α-cristobalite SiO2(101) with 4.9 single silanols per nm², band of the bend of OH bonded to Mo (mixed with the torsion of OH bonded to Mo; the lower in wavenumber of 2 such; one mode per cell) at the reacting site after the step O-MoCl3(OH)* + H2O → O-MoCl2(OH)2* + HCl (earlier: MoCl5 binds at O-H and loses Cl as HCl, then H2O replaces the grafted group's Cl with OH, releasing HCl), 1.6 nm² cell; r2SCAN+rVV10 (remark: the product may have lower forms); contribution of the assigned motion to the band: 72 %